Computed values

We ran r2SCAN on Mn2IrP2 (space group P42/nmc) and found that its E_f is -0.58 eV atom⁻¹.

We ran r2SCAN+rVV10 on CsK2Br3 (space group Cmcm) and found that its E_f is -1.89 eV atom⁻¹.

We ran r2SCAN on cubic RuRh3Ga4 (space group Im-3m, no. 229) and found that its E_f is -0.68 eV atom⁻¹.

We ran r2SCAN on tetragonal Ra2AcTaO6 (space group I4/m, no. 87) and found that its E_f is -3.27 eV atom⁻¹.

When Ca3NTe (space group Pm-3m) is calculated with PBE, the E_f is -1.03 eV atom⁻¹.

When monoclinic AuTlAs (space group P21/c, no. 14) is calculated with r2SCAN+rVV10, the E_f is -0.06 eV atom⁻¹.

We ran HSE06 on monoclinic SrB2O3F2 (space group P21, no. 4) and found that its E_f is -3.08 eV atom⁻¹.

When tetragonal LiAgSe (space group P4/nmm, no. 129) is calculated with r2SCAN, the E_f is -0.76 eV atom⁻¹.

We ran r2SCAN on orthorhombic Eu4NiPt3 (space group Pmm2, no. 25) and found that its E_f is -0.81 eV atom⁻¹.

We ran r2SCAN+rVV10 on monoclinic Na2AgCu3O6 (space group C2/m, no. 12) and found that its E_f is -0.96 eV atom⁻¹.

When NiBO3 (space group R-3) is calculated with PBE, the E_f is -1.49 eV atom⁻¹.

When trigonal LaGeBr (space group P-3m1, no. 164) is calculated with vdW-DF-cx, the E_f is -1.34 eV atom⁻¹.

We ran r2SCAN on Li2FeBr4 (space group Cmmm) and found that its E_f is -1.30 eV atom⁻¹.

We ran r2SCAN on Hf2AlC MAX phase (space group P63/mmc, no. 194) and found that its E_f is -0.77 eV atom⁻¹.

When orthorhombic TiTaCo (space group Fddd, no. 70) is calculated with PBE, the E_f is -0.24 eV atom⁻¹.

When MoAu2Al7 (space group I4/mmm) is calculated with r2SCAN, the E_f is -0.29 eV atom⁻¹.